DFT results

Calculations on BaIn2Ge2As2 in R-3m, #166 with r2SCAN+rVV10 yield an incompressibility of 55 GPa.
With r2SCAN+rVV10, we obtain for Sn2Se3 in R-3m a volumetric mass density of 6.04 g/cc, a ΔE vs. competing phases of 27 meV atom⁻¹, a cohesive energy of 3.41 eV per atom and a DOS at the Fermi level of 0.30 per eV per atom.
Calculations on Zn3O2(CO3) in Pbam, #55 with r2SCAN+rVV10 yield a volumetric mass density of 5.37 g/cc, a ΔE vs. competing phases of 58 meV atom⁻¹ and a cohesive energy of 4.58 eV per atom.
Calculations on KBa3PbBi in Pmc21, #26 with r2SCAN+rVV10 yield a calculated band gap of 0.27 eV.